Dy2RhSi3 (P63/mmc); r2SCAN; average QTAIM charge of Dy: 1.62 e; average QTAIM charge of Rh: -1.45 e; average QTAIM charge of Si: -0.60 e
Ba5RhI5 (barium rhodium iodide) (C2/m, no. 12); r2SCAN+rVV10; principal EFG component Vzz at the Rh site: -30.8 ×10²¹ V/m²; rhodium electric field gradient (EFG) asymmetry parameter: 0.02
Sn6Se5S (C2/m, no. 12); r2SCAN+rVV10; imaginary part of the dielectric constant due to interband transitions at 0.5 eV: 20; imaginary part of the dielectric constant due to interband transitions at 0.75 eV: 17; imaginary part of the dielectric constant due to interband transitions at 1 eV: 20; imaginary part of the dielectric constant due to interband transitions at 1.25 eV: 24; imaginary part of the dielectric constant due to interband transitions at 1.5 eV: 28; imaginary part of the dielectric constant due to interband transitions at 2 eV: 39
Rb2MoO2F4 (Ama2, no. 40); r2SCAN; energy above hull (E_hull): 0.0 meV per atom; cohesive energy of the solid: 4.61 eV per atom; density: 4.14 g/cm^3
Am6ReO12 (R-3); r2SCAN; total magnetic moment per atom: 1.95 μ_B/atom
NpCl4F (I4/m, no. 87); HSE06; calculated min. direct gap: 2.77 eV
intermetallic Sc8Fe2Al (C2/m, no. 12); r2SCAN; total magnetic moment per atom: 0.00 μ_B/atom
intermetallic Sc2NiSn6 (Cmmm, no. 65); r2SCAN; bulk modulus: 74 GPa
Ti2MoSn (Cmcm); r2SCAN; average interband dielectric loss factor ε″ over the 800–2500 nm band: 34
Cs2NaNpBr6 (cesium sodium neptunium bromide) (Fm-3m, no. 225); r2SCAN+rVV10; E_f: -1.98 eV per atom
NaYbCu2F8 (sodium ytterbium copper fluoride) (I422, no. 97); r2SCAN+U; volume per atom: 12.0 Å3/atom
MgPd6As (magnesium palladium arsenide) (P4/mmm, no. 123); r2SCAN; E_f: -0.35 eV per atom
KTl2NpBr6 (P21/c); r2SCAN+rVV10; Np spin moment magnitude (with SOC): 3.62 μ_B; total spin moment M_spin with spin–orbit coupling (SOC): 3.88 μB per formula unit
Fe2Co3Ge (iron cobalt germanide) (P-3m1, no. 164); r2SCAN; spectral position of the reflectivity minimum: 410 nm; R at the reflectance dip: 51 %
Fr2MnF6 (francium manganese fluoride) (Fm-3m, no. 225); r2SCAN+U; net magnetization: 0.18 T
Sr5Ga6O14 (strontium gallium oxide) (P21/c, no. 14); HSE06; calculated min. direct gap: 4.76 eV; calculated band gap including spin-orbit coupling: 4.76 eV